Crystal & Symmetry & Method & Result & lab value \\
\hline
Li3Ba3Lu2ScO9 & C2221 & r2SCAN+rVV10 & shear modulus 64 GPa; Young's modulus 162 GPa & - \\
tetragonal AcRhSi3 & I4mm & GGA-PBEsol & shear modulus 66 GPa; Young's modulus 167 GPa & - \\
hexagonal Hf2ZrB6 & P6/mmm & r²SCAN & volume 10.0 Å³ per atom & - \\
orthorhombic GaSiAs & Cmc21 & r2SCAN+rVV10 & formation energy -0.23 eV per atom & - \\
orthorhombic SmScS3(101) surface & Pnma & the study of adsorption in HSE06 (starting from r2SCAN's structures) & adsorption energy of CO by HSE06 -0.39 eV & - \\
orthorhombic Sr3Ir(010) surface & Cmcm & RPBE & adsorption energy of C by RPBE 2.60 eV; adsorption energy of CH3 by RPBE 0.62 eV; adsorption energy of C less that of CH3 by RPBE 1.98 eV & - \\
trigonal LuCuI4 & P-3 & HSE & calculated band gap 2.85 eV & - \\
orthorhombic Ni3Sb & Cmcm & r²SCAN & formation energy -0.08 eV per atom & Ni3Sb (δ, Pmmn): formation enthalpy = -75.3 kJ/mol \\
Hf9GaGe4 & I4/mcm & r²SCAN & bulk modulus 137 GPa & - \\
monoclinic ScZr11N16 & Pm & r²SCAN & volume 12.4 Å³ per atom & - \\
triclinic Sr16Ti6IrNbO32 & P-1 & r2SCANh & formation energy -3.21 eV per atom & - \\
Ba3Ge4Se & Pnma & r2SCAN+rVV10 & formation energy -1.07 eV per atom & - \\